beta-Si3N4 (P63/m), at 10 GPa by GFN1-xTB (tight binding) → lowest optical-branch frequency at the BZ center (negative for an imaginary mode) 133.1 cm-1
Li3TaO4 (Pmn21) by PBEsol → lowest optical-branch frequency at the BZ center (negative for an imaginary mode) 86.78 cm-1, average ε_∞ 3.197, n_avg (long-wavelength limit, mean over directions) 1.788
Rb4SnS4 (P-43m), on the lattice of Cs4SnS4 by PBE → lowest optical-branch frequency at the BZ center (negative for an imaginary mode) 19.73 cm-1
YLuH6O6 (P-6) by MACE-MPA-0 (machine-learned potential) → lowest optical-branch frequency at the BZ center (negative for an imaginary mode) 32.19 cm-1
In2NP (P-4m2) by PBE+D3(BJ) → lowest optical-branch frequency at the BZ center (negative for an imaginary mode) 83.23 cm-1
LiAg2P (Fm-3m) by SevenNet-l3i5 (machine-learned potential) → lowest optical-branch frequency at the BZ center (negative for an imaginary mode) -81.37 cm-1
MoNbN2 (P4/mmm) by PBEsol → lowest optical-branch frequency at the BZ center (negative for an imaginary mode) -346.2 cm-1
ScInN2 (P3m1), +3.6% biaxial strain in the (0001) plane by PBE → lowest optical-branch frequency at the BZ center (negative for an imaginary mode) 136.8 cm-1
TaO2F (P4/mmm), -1.2% uniaxial strain along [001] by PBE → lowest optical-branch frequency at the BZ center (negative for an imaginary mode) -137.5 cm-1
MnFe2CoB2 (Cm) by PET-OMat-S (machine-learned potential) → lowest optical-branch frequency at the BZ center (negative for an imaginary mode) 137.7 cm-1
Be2RuPt (P4/mmm), at 8 GPa by r²SCAN+rVV10 → lowest optical-branch frequency at the BZ center (negative for an imaginary mode) 122.4 cm-1
B2NAs (P-6m2), on the lattice of B2NP by LDA → lowest optical-branch frequency at the BZ center (negative for an imaginary mode) -387.0 cm-1
GaAlNP (P3m1) by PET-OMat-S (machine-learned potential) → lowest optical-branch frequency at the BZ center (negative for an imaginary mode) 74.61 cm-1
BiCrO3 (R32), -3% uniaxial strain along [0001], other dimensions held by PBEsol → lowest optical-branch frequency at the BZ center (negative for an imaginary mode) 81.57 cm-1
Co3NiTi2 (Amm2) by EAM (force field) → lowest optical-branch frequency at the BZ center (negative for an imaginary mode) 138.0 cm-1
Pb3ZrO5 (I4/mcm) by SevenNet-l3i5 (machine-learned potential) → lowest optical-branch frequency at the BZ center (negative for an imaginary mode) -135.8 cm-1